Simulation summary

silicon-doped TiO2 in the anatase (I41/amd) structure (Si on 6.25% of Ti sites, 1.8×10²¹ Si atoms per cm³), periodic charge-neutral doping, pristine r2SCAN lattice constants, SOC not included by HSE06 on r2SCAN geometries (remark: not checked against measurements) -> conduction-band velocity normalised to the undoped value, after correction for supercell folding, at the energy to which one electron per dopant would fill the band 0.96, Bloch spectral weight of the unfolded CB where EF would lie if each dopant donated one electron 91 %, silicon admixture in the conduction band at the level reached if each dopant gave one electron 0.0 %, fraction of the conduction band on the replaced host atom prior to doping, at the filling level for one electron per dopant 6.0 %
c-CCCHCHCCHCHCH/Rh(100) by optB88-vdW//rev-vdW-DF2 (remark: the same calculation in rev-vdW-DF2 missed its lab check) -> formation energy with CH4(g) and H2(g) as reference states 8.23 eV
gaseous Zn(dmp)2, name: bis(3-dimethylaminopropyl)zinc by r2SCAN-D4//ωB97X-D3(BJ) (remark: not checked against measurements) -> vertical ionisation energy (VIE) 7.05 eV, adiabatic ionization potential 6.30 eV
InMe3 adsorbed on bare Ge(111), with adatoms and rest atoms (2×2), coverage 0.60 per nm², reacted: split into InC2H6 (on Ge) and CH3 (on Ge), 1 In-C bond opened by r2SCAN+rVV10 (remark: this method missed its lab check; other products may be lower) -> energy of reactive adsorption from the gas phase, negative for exothermic adsorption -2.14 eV
TaC (Fm-3m), Ar migration by the interstitial mechanism, at rest Ar takes a site of C and pushes that atom out, under 1 bar of Ar, as if the solution stayed dilute and no compound formed by RPBE + harmonic transition-state theory on rescaled r2SCAN geometries and vibrations (remark: not checked against measurements; the small cell strains the interstitial, raising its energy; the small cell strains the saddle, raising its energy; a lower path may have been missed) -> base-10 logarithm of the permeability in atoms per meter per second at 100 °C -224.5, base-10 logarithm of the permeability in atoms per meter per second at 400 °C -117.7, base-10 logarithm of the permeability in atoms per meter per second at 800 °C -68.1
hexagonal La2O3 (P-3m1), Hf on La's site next to Hf on La's site, charge -1, spin 1/2, about C1 symmetry, nucleus: La with 7 O at 2.31 to 2.79 Å, 3.84 Å from the atom with the most spin by DFT-HSE06 (remark: this charge is never the stable one; the cell is far too small for this state; the isotropic part lacks core polarization) -> ¹³⁹La isotropic hyperfine coupling constant 20.6 MHz, b(¹³⁹La) (A∥ = a_iso + 2b) -0.41 MHz
zinc-blende gallium phosphide (F-43m), phosphorus-site tin (SnP), charge +1, spin 1, about C3v symmetry, nucleus: P with 4 Ga at 2.35 to 2.36 Å, 7.72 Å from the atom with the most spin, mean of 6 alike by DFT-HSE06 (remark: the ground state is unsure; the isotropic part lacks core polarization) -> isotropic hfcc a(³¹P) 6.54 MHz, anisotropic part of the ³¹P hyperfine tensor, (A∥ − a_iso)/2 4.53 MHz
the gas-phase oxidative addition Rh(CH2CHCH2)(CO) + SiH2Cl2 → Rh(CH2CHCH2)(SiH2Cl)Cl(CO) by CCSD(T)//ωB97X-D3(BJ) (remark: the same calculation in ωB97M-V missed its lab check on transition metals' reaction enthalpies; an atom bridges the metal and another atom in the product) -> enthalpy of reaction at 298 K -107.0 kJ/mol